r²SCAN+U run on iron chromium technetium oxide Fe2CrTcO6 in P1 finished: ρ_calc = 5.70 g/cm^3
r²SCAN+rVV10 run on MnNi6GeTe in Cmcm finished: ρ_calc = 8.42 g/cm^3, E_coh per atom = 4.62 eV per atom, density of states at the Fermi level = 0.381 per eV per atom
DFT (PBE) run on vanadium nickel phosphide V2NiP in I-42m finished: ρ_calc = 6.54 g/cm^3, E_coh per atom = 5.36 eV per atom, density of states at the Fermi level = 0.74 per eV per atom
DFT (PBE) run on imiterite (Ag2HgS2) in P21/c finished: ρ_calc = 7.49 g/cm^3, energy above the convex hull of competing phases = 33 meV per atom, E_coh per atom = 2.34 eV per atom; vs measured: density = 7.85 g/cm³ (imiterite)
DFT (r2SCAN) run on niobium beryllium silicide NbBe4Si in P-6m2 finished: ρ_calc = 4.16 g/cm^3, energy above the convex hull of competing phases = 179 meV per atom, E_coh per atom = 4.50 eV per atom, density of states at the Fermi level = 0.35 per eV per atom
DFT (r2SCAN) run on D019 Ti3In in P63/mmc finished: ρ_calc = 5.97 g/cm^3, energy above the convex hull of competing phases = 10 meV per atom, E_coh per atom = 4.29 eV per atom, density of states at the Fermi level = 0.68 per eV per atom
DFT (r2SCAN) run on magnesium zirconium nitride Mg3Zr2N3 in I4/mmm finished: ρ_calc = 4.40 g/cm^3, energy above the convex hull of competing phases = 128 meV per atom, E_coh per atom = 5.04 eV per atom, density of states at the Fermi level = 0.19 per eV per atom
DFT (r2SCAN) run on lanthanum zirconium oxide La4Zr3O12 in R3 finished: ρ_calc = 6.19 g/cm^3, energy above the convex hull of competing phases = 112 meV per atom, E_coh per atom = 7.19 eV per atom
DFT (r2SCAN) run on LaGaOSe2 in Pca21 finished: ρ_calc = 5.76 g/cm^3, energy above the convex hull of competing phases = -12 meV per atom, E_coh per atom = 4.99 eV per atom
DFT (PBE) run on GdAu4In3 intermetallic in Im-3m finished: ρ_calc = 12.15 g/cm^3, energy above the convex hull of competing phases = 117 meV per atom, E_coh per atom = 3.21 eV per atom, density of states at the Fermi level = 0.48 per eV per atom
DFT (r2SCAN) run on GdAgCuI5 in P21 finished: ρ_calc = 5.41 g/cm^3, energy above the convex hull of competing phases = 37 meV per atom, E_coh per atom = 3.04 eV per atom
r²SCAN+rVV10 run on cadmium cyanamide (CdCN2) in P-6m2 finished: ρ_calc = 4.92 g/cm^3, E_coh per atom = 4.61 eV per atom
DFT (PBE) run on samarium lutetium oxide SmLuO3 in P21/m finished: ρ_calc = 8.84 g/cm^3, energy above the convex hull of competing phases = 74 meV per atom
DFT (r2SCAN) run on strontium cobalt thorium oxide SrCo2ThO6 in P1 finished: ρ_calc = 7.86 g/cm^3, energy above the convex hull of competing phases = 116 meV per atom, E_coh per atom = 5.89 eV per atom
DFT (PBE) run on rubidium lithium yttrium hydride Rb2LiYH6 in Fm-3m finished: ρ_calc = 2.67 g/cm^3, energy above the convex hull of competing phases = 134 meV per atom, E_coh per atom = 2.35 eV per atom
r²SCAN+rVV10 run on Pb2PtI6 in P21/c finished: ρ_calc = 6.55 g/cm^3, energy above the convex hull of competing phases = 66 meV per atom, E_coh per atom = 2.82 eV per atom
r²SCAN+rVV10 run on Rb2Ag2SiS4 in Fddd finished: ρ_calc = 3.93 g/cm^3, energy above the convex hull of competing phases = -1 meV per atom, E_coh per atom = 3.71 eV per atom
DFT (r2SCAN) run on pre-perovskite PbTiO3 in I4/m finished: ρ_calc = 6.84 g/cm^3, energy above the convex hull of competing phases = 5 meV per atom, E_coh per atom = 5.74 eV per atom; vs measured: PbTiO3 (macedonite, tetragonal perovskite, P4mm): density = 7.82 g/cm³
DFT (r2SCAN) run on wurtz-stannite Li2CdSnS4 finished: ρ_calc = 3.39 g/cm^3, energy above the convex hull of competing phases = -11 meV per atom, E_coh per atom = 3.43 eV per atom
r²SCAN+rVV10 run on strontium copper gold arsenide Sr2CuAuAs2 in Pmm2 finished: ρ_calc = 6.94 g/cm^3, energy above the convex hull of competing phases = 32 meV per atom, E_coh per atom = 3.96 eV per atom, density of states at the Fermi level = 0.18 per eV per atom
DFT (r2SCAN) run on manganese aluminum carbide MnAlC2 in P63/mmc, no spin finished: ρ_calc = 5.24 g/cm^3, E_coh per atom = 5.19 eV per atom, density of states at the Fermi level = 0.25 per eV per atom
r²SCAN+rVV10 run on scandium chromium nitride ScCrN2 in C2/m finished: ρ_calc = 5.19 g/cm^3, energy above the convex hull of competing phases = 30 meV per atom, E_coh per atom = 5.97 eV per atom
DFT (r2SCAN) run on LiGdIn in P63/mmc finished: ρ_calc = 6.34 g/cm^3, energy above the convex hull of competing phases = 36 meV per atom, E_coh per atom = 3.07 eV per atom, density of states at the Fermi level = 0.49 per eV per atom
DFT (r2SCAN) run on YRh3Tl2 intermetallic in P-3m1 finished: ρ_calc = 12.33 g/cm^3, energy above the convex hull of competing phases = 21 meV per atom, E_coh per atom = 4.48 eV per atom, density of states at the Fermi level = 0.64 per eV per atom
DFT (r2SCAN) run on calcium cobalt boride CaCo4B4 in P42/n finished: ρ_calc = 5.90 g/cm^3, E_coh per atom = 5.43 eV per atom, density of states at the Fermi level = 0.405 per eV per atom
DFT (r2SCAN) run on SrPbLuTaO6 in R3 finished: ρ_calc = 8.87 g/cm^3, energy above the convex hull of competing phases = 18 meV per atom, E_coh per atom = 6.42 eV per atom
DFT (r2SCAN) run on lanthanum europium scandium oxide LaEuScO4 in I4mm finished: ρ_calc = 6.55 g/cm^3, energy above the convex hull of competing phases = 69 meV per atom, E_coh per atom = 6.61 eV per atom
DFT (r2SCAN) run on barium bismuth tantalum nitride BaBiTa2N5 in Amm2 finished: ρ_calc = 9.83 g/cm^3, E_coh per atom = 5.69 eV per atom, density of states at the Fermi level = 0.031 per eV per atom
DFT (r2SCAN) run on lithium neptunium zirconium nitride Li4NpZrN4 in P-3m1 finished: ρ_calc = 6.30 g/cm^3, energy above the convex hull of competing phases = 25 meV per atom, E_coh per atom = 4.74 eV per atom
r²SCAN+U run on magnesium nickel iron oxide MgNiFeO4 in C2/m finished: ρ_calc = 4.63 g/cm^3, density of states at the Fermi level = 0.094 per eV per atom
r²SCAN+rVV10 run on barium copper fluoride Ba2CuF6 in Cmce finished: ρ_calc = 5.63 g/cm^3, energy above the convex hull of competing phases = -23 meV per atom, E_coh per atom = 5.03 eV per atom
DFT (r2SCAN) run on HBO2 in R3 finished: ρ_calc = 2.46 g/cm^3, E_coh per atom = 5.49 eV per atom; vs measured: HBO2 (cubic, P-43n): density = 2.487 g/cm³ (single crystal)